First-principles data

Crystal & Symmetry & Functional & Remark & Formation energy [eV per atom] \\
\hline
rhombohedral CoPt₂NiSi₂ & #160 & GGA-PBEsol & - & -0.54 \\
tetragonal Ta₂Ni₄Al₃Ga₃ & #139 & HSE & - & -0.50 \\
MoVS3Se & P3m1 & LDA & doubtful & -1.00 \\
antiperovskite Ca₃AuN & - & PET-MAD-S 1.6 (machine-learned potential) & - & -0.84 \\
tetragonal K₂ZrBr₅I & #107 & GGA-PBEsol & - & -1.67 \\
monoclinic BaSrCaB₂O₆ & #8 & LDA & doubtful: it includes the strain energy of another functional's geometry & -3.23 \\
Ti3Ir2ZnGaAl2 & Amm2 & GAM & - & -0.52 \\
trigonal ZnCd₃Te₄ & #156 & LDA & - & -0.26 \\